r²SCAN run on CaNb2Tc3 (P4/mmm) finished: root-mean-square Fermi velocity = 4.40 10⁵ m/s, plasma frequency along a = 5.92 eV, plasma frequency along b = 5.92 eV, plasma frequency along c = 3.38 eV
r²SCAN run on monoclinic InTl3Na6 (P2_1/m, No. 11) finished: root-mean-square Fermi velocity = 4.85 10⁵ m/s, plasma frequency along a = 2.34 eV, plasma frequency along b = 3.84 eV, plasma frequency along c = 2.56 eV
r²SCAN run on orthorhombic PtLaSi2 (Cmcm, No. 63) finished: root-mean-square Fermi velocity = 6.64 10⁵ m/s, plasma frequency along a = 5.00 eV, plasma frequency along b = 3.30 eV, plasma frequency along c = 4.71 eV
r²SCAN run on orthorhombic SnCuCa (Imm2, No. 44) finished: root-mean-square Fermi velocity = 4.96 10⁵ m/s, plasma frequency along a = 4.05 eV, plasma frequency along b = 2.30 eV, plasma frequency along c = 2.70 eV
r²SCAN run on monoclinic Sn3Tl2Au (Cm, No. 8) finished: root-mean-square Fermi velocity = 7.84 10⁵ m/s, plasma frequency along a = 4.90 eV, plasma frequency along b = 4.68 eV, plasma frequency along c = 4.25 eV
r²SCAN run on orthorhombic In3Sr4Ge (Pmm2, No. 25) finished: root-mean-square Fermi velocity = 3.03 10⁵ m/s, plasma frequency along a = 1.35 eV, plasma frequency along b = 1.93 eV, plasma frequency along c = 0.48 eV
r²SCAN run on rhombohedral Sr4Se3 (R-3m, No. 166) finished: root-mean-square Fermi velocity = 2.77 10⁵ m/s, plasma frequency along a = 1.23 eV, plasma frequency along b = 1.23 eV, plasma frequency along c = 0.50 eV
r²SCAN run on tetragonal GaTa (P4/mmm, No. 123) finished: root-mean-square Fermi velocity = 8.07 10⁵ m/s, plasma frequency along a = 6.23 eV, plasma frequency along b = 6.23 eV, plasma frequency along c = 6.75 eV
r²SCAN run on TiCu2P (I41/amd) finished: root-mean-square Fermi velocity = 3.06 10⁵ m/s, plasma frequency along a = 3.31 eV, plasma frequency along b = 3.31 eV, plasma frequency along c = 2.71 eV
r²SCAN run on orthorhombic In2PtSr (Cmcm, No. 63) finished: root-mean-square Fermi velocity = 6.37 10⁵ m/s, plasma frequency along a = 4.28 eV, plasma frequency along b = 3.39 eV, plasma frequency along c = 4.86 eV
r²SCAN run on Pd2AsTe (P21/c) finished: root-mean-square Fermi velocity = 4.00 10⁵ m/s, plasma frequency along a = 3.32 eV, plasma frequency along b = 2.95 eV, plasma frequency along c = 3.21 eV
r²SCAN run on trigonal Al2Co3Hf (P-3m1, No. 164) finished: root-mean-square Fermi velocity = 4.20 10⁵ m/s, plasma frequency along a = 3.16 eV, plasma frequency along b = 3.16 eV, plasma frequency along c = 2.85 eV